Calculated properties

When C2 In2 Mn3 Ru3 (#115) is calculated with PBEsol, the average DOS within approximately ±0.2 eV of the Fermi level is 0.670 states/eV per atom, the spin polarization near E_F is -26.62 % and the largest on-site spin moment is 1.921 Bohr magnetons.
When Ag4 Ge2 Zr3 (#189) (-3% biaxial strain in the (0001) plane) is calculated with LDA, the average DOS within approximately ±0.2 eV of the Fermi level is 0.332 states/eV per atom, the E_strained − E_unstrained is 14.30 meV/atom and the mean in-plane stress σ_∥ (positive = tensile) is -5.107 GPa.
When ordered Ta0.5Nb0.5Ru (#123) (+2.25% biaxial strain in the (001) plane, other dimensions held) is calculated with PBE, the average DOS within approximately ±0.2 eV of the Fermi level is 0.915 states/eV per atom.
When half-Heusler MnPtSb is calculated with LDA, the average DOS within approximately ±0.2 eV of the Fermi level is 0.245 states/eV per atom, the average Fermi velocity is 8.091 10⁵ m/s, the spin polarization near E_F is 99.12 % and the largest on-site spin moment is 3.608 Bohr magnetons. As measured, it has an ordered moment of 4.02 μB (half-Heusler, for Mn, spin moment only, XMCD sum rules).
When Cu1 Li2 Sb1 (#225) (on the lattice of NaLi2Sb) is calculated with SCAN, the average DOS within approximately ±0.2 eV of the Fermi level is 0.374 states/eV per atom, the average Fermi velocity is 5.696 10⁵ m/s and the largest on-site spin moment is 0.000 Bohr magnetons.
When A15 Mo3Ga (+0.75% uniaxial strain along [001]) is calculated with PBE, the average DOS within approximately ±0.2 eV of the Fermi level is 0.462 states/eV per atom, the E_strained − E_unstrained is 0.889 meV/atom and the uniaxial stress (+ tensile, − compressive) is 2.676 GPa.
When PtNiGeSi (Pmn21) (+2.4% biaxial strain in the (100) plane) is calculated with PBE (remark: doubtful: the k-mesh, or the interpolation on it, may be too coarse), the average DOS within approximately ±0.2 eV of the Fermi level is 0.324 states/eV per atom.
We ran r2SCAN on hafnium disilicide (#70) and found that its average DOS within approximately ±0.2 eV of the Fermi level is 0.287 states/eV per atom.
When FeSi2 (P4/mmm) (+1.5% uniaxial strain along [100], other dimensions held) is calculated with LAK, the average DOS within approximately ±0.2 eV of the Fermi level is 0.325 states/eV per atom, the average Fermi velocity is 2.600 10⁵ m/s, the E_strained − E_unstrained is 3.042 meV/atom and the uniaxial stress (+ tensile, − compressive) is 5.369 GPa.
When CoPd2Ni3 (Amm2) (-3.6% biaxial strain in the (001) plane) is calculated with r2SCAN, the average DOS within approximately ±0.2 eV of the Fermi level is 0.961 states/eV per atom, the spin polarization near E_F is -67.20 % and the largest on-site spin moment is 2.086 Bohr magnetons.
When Cl1 Se1 Zn1 (#11) is calculated with LDA (remark: doubtful), the average DOS within approximately ±0.2 eV of the Fermi level is 0.144 states/eV per atom.
When GdRh3B (Pm-3m) (-1.2% uniaxial strain along [001]) is calculated with r2SCAN, the average DOS within approximately ±0.2 eV of the Fermi level is 0.481 states/eV per atom, the spin polarization near E_F is 13.86 % and the largest on-site spin moment is 6.832 Bohr magnetons.